## AuNi2VS4 (P-42m)
DFT-r2SCAN results
density of electronic states g(E) within roughly 0.2 eV on either side of the Fermi level: 0.578 states/eV per atom
spin polarization around the Fermi energy: -86.05 %
max. atomic spin moment m_s: 0.679 Bohr magnetons

## CmPt2 (Fd-3m, #227), at p = 12 GPa
DFT (LDA) results
density of electronic states g(E) within roughly 0.2 eV on either side of the Fermi level: 0.523 states/eV per atom
spin polarization around the Fermi energy: -21.54 %
max. atomic spin moment m_s: 6.567 Bohr magnetons

## ZrTaSnS6 (Cm)
r2SCAN+rVV10 results
density of electronic states g(E) within roughly 0.2 eV on either side of the Fermi level: 0.242 states/eV per atom
arithmetic mean of the Voigt and Reuss shear moduli: 25.45 GPa
isotropic Young's modulus in the Voigt–Reuss–Hill (VRH) scheme: 62.26 GPa
VRH Poisson's ratio: 0.223

## ZrIr6Al (P4/mmm), +2% uniaxial strain along [001], other dimensions held
r2SCAN+SOC results
density of electronic states g(E) within roughly 0.2 eV on either side of the Fermi level: 0.807 states/eV per atom
E(ε) − E(0): 7.184 meV per atom
σ_uniaxial (tensile > 0): 7.539 GPa

## BaAg2Pd (Cmcm), -0.8% biaxial strain in the (100) plane
DFT-PBEsol results
density of electronic states g(E) within roughly 0.2 eV on either side of the Fermi level: 0.380 states/eV per atom
E(ε) − E(0): 0.657 meV per atom
⟨σ_∥⟩ (tension positive): -0.409 GPa

## ordered Sr0.5Ca0.5Co2C2 (I422, #97)
DFT-HSE06 results
density of electronic states g(E) within roughly 0.2 eV on either side of the Fermi level: 0.305 states/eV per atom

## Ti3NbC2N2 (R-3m), on the lattice of Zr3NbC2N2
optPBE-vdW results
density of electronic states g(E) within roughly 0.2 eV on either side of the Fermi level: 0.518 states/eV per atom

## Nb2VCr (P4/mmm), on the lattice of Nb2VMo
WC results
density of electronic states g(E) within roughly 0.2 eV on either side of the Fermi level: 1.507 states/eV per atom
mean magnitude of the group velocity on the Fermi surface: 3.753 10⁵ m/s

## Hf2OSn (Fdd2, #43)
DFT-PBEsol results
density of electronic states g(E) within roughly 0.2 eV on either side of the Fermi level: 0.277 states/eV per atom

## Ta5W3 (Im-3m, #229)
r2SCAN+D3(BJ)+SOC results
density of electronic states g(E) within roughly 0.2 eV on either side of the Fermi level: 0.906 states/eV per atom

## C3La2Nb2 (C2/m, #12)
vdW-DF2 results
density of electronic states g(E) within roughly 0.2 eV on either side of the Fermi level: 0.756 states/eV per atom

## AlBi5Hg2 (Cm, #8), using the Hg2InBi5 cell parameters
BEEF-vdW results
density of electronic states g(E) within roughly 0.2 eV on either side of the Fermi level: 0.475 states/eV per atom

## AsB4InPSb3 (P1, #1)
DFT-HSE06 results
density of electronic states g(E) within roughly 0.2 eV on either side of the Fermi level: 0.106 states/eV per atom

## AuBi (P63/mmc, #194)
HISS+SOC results
density of electronic states g(E) within roughly 0.2 eV on either side of the Fermi level: 0.322 states/eV per atom

## Z phase (CrNNb), +1.6% biaxial (100) strain at constant perpendicular cell length
DFT-PBEsol results
density of electronic states g(E) within roughly 0.2 eV on either side of the Fermi level: 0.387 states/eV per atom
E(ε) − E(0): 11.21 meV per atom
⟨σ_∥⟩ (tension positive): 10.24 GPa

## GaHgZr2 (P4/mmm, #123)
rSCAN results
density of electronic states g(E) within roughly 0.2 eV on either side of the Fermi level: 0.706 states/eV per atom
mean magnitude of the group velocity on the Fermi surface: 4.280 10⁵ m/s

## GeSi7C2 (Imm2), +2.25% shear strain between [010] and [001]
DFT-r2SCAN results
density of electronic states g(E) within roughly 0.2 eV on either side of the Fermi level: 0.051 states/eV per atom
E(ε) − E(0): 2.785 meV per atom
tangential stress: 2.514 GPa

## GeOZn3 (Pm-3m, #221)
DFT-r2SCAN results
density of electronic states g(E) within roughly 0.2 eV on either side of the Fermi level: 0.254 states/eV per atom
elastic constant C11: 121.2 GPa
elastic constant C12: 89.90 GPa
elastic constant C44: -11.78 GPa

## TiTa7 (P4/mmm), +2% uniaxial strain along [001], other dimensions held
DFT-r2SCAN results
density of electronic states g(E) within roughly 0.2 eV on either side of the Fermi level: 1.488 states/eV per atom
E(ε) − E(0): 5.342 meV per atom
σ_uniaxial (tensile > 0): 4.620 GPa

## SiTa2 (I4/mcm, #140), +0.8% uniaxial deformation along [100]
DFT-PBEsol results
density of electronic states g(E) within roughly 0.2 eV on either side of the Fermi level: 0.559 states/eV per atom
E(ε) − E(0): 0.678 meV per atom
σ_uniaxial (tensile > 0): 1.867 GPa

## CoNiPtSi3 (Pmm2, #25), -3.6% uniaxial deformation along [100]
MVS results
density of electronic states g(E) within roughly 0.2 eV on either side of the Fermi level: 0.520 states/eV per atom

## Fe2PtRh5 (I4/mmm, #139), +3% (001) biaxial strain
OFR2 results
density of electronic states g(E) within roughly 0.2 eV on either side of the Fermi level: 0.907 states/eV per atom
spin polarization around the Fermi energy: 8.03 %
max. atomic spin moment m_s: 3.190 Bohr magnetons

## LuPo (P63/mmc)
LDA+SOC results
density of electronic states g(E) within roughly 0.2 eV on either side of the Fermi level: 0.731 states/eV per atom

## Co2CrGe (P4/mmm, #123)
WC results
density of electronic states g(E) within roughly 0.2 eV on either side of the Fermi level: 0.495 states/eV per atom
mean magnitude of the group velocity on the Fermi surface: 2.462 10⁵ m/s
spin polarization around the Fermi energy: 91.94 %
max. atomic spin moment m_s: 1.971 Bohr magnetons

## Sc2Cu2Al2InSn (Cmmm)
DFT-r2SCAN results
density of electronic states g(E) within roughly 0.2 eV on either side of the Fermi level: 0.428 states/eV per atom

## VWZn (P3m1, #156), -2% (11-20) biaxial strain
BEEF-vdW results
density of electronic states g(E) within roughly 0.2 eV on either side of the Fermi level: 0.746 states/eV per atom
mean magnitude of the group velocity on the Fermi surface: 3.036 10⁵ m/s
E(ε) − E(0): 14.44 meV per atom
⟨σ_∥⟩ (tension positive): -8.267 GPa

## Hf2Mg2Ti (I4/mmm, #139)
SCAN results
density of electronic states g(E) within roughly 0.2 eV on either side of the Fermi level: 0.697 states/eV per atom

## NiW4 (I4/m, #87), using the Fe4Ni cell parameters
DFT-r2SCAN results
remark: doubtful: the average over energy may be far from the value at the Fermi level itself, and can even change the other way
density of electronic states g(E) within roughly 0.2 eV on either side of the Fermi level: 0.686 states/eV per atom

## Y3PSb2 (P-3m1), -0.75% biaxial strain in the (0001) plane
DFT-PBEsol results
density of electronic states g(E) within roughly 0.2 eV on either side of the Fermi level: 0.197 states/eV per atom
E(ε) − E(0): 0.996 meV per atom
⟨σ_∥⟩ (tension positive): -0.789 GPa

## C3Si7 (Cm, #8)
DFT-r2SCAN results
density of electronic states g(E) within roughly 0.2 eV on either side of the Fermi level: 0.097 states/eV per atom

## Ta2V3W (R-3m, #166), +2% (11-20) biaxial strain
DFT-HSE06 results
density of electronic states g(E) within roughly 0.2 eV on either side of the Fermi level: 0.309 states/eV per atom
E(ε) − E(0): 13.91 meV per atom
⟨σ_∥⟩ (tension positive): 6.924 GPa

## AgPd7 (Fm-3m, #225)
DFT-r2SCAN results
density of electronic states g(E) within roughly 0.2 eV on either side of the Fermi level: 1.559 states/eV per atom
arithmetic mean of the Voigt and Reuss shear moduli: 43.79 GPa
isotropic Young's modulus in the Voigt–Reuss–Hill (VRH) scheme: 121.1 GPa
elastic constant C11: 205.1 GPa
elastic constant C12: 155.9 GPa
elastic constant C44: 64.41 GPa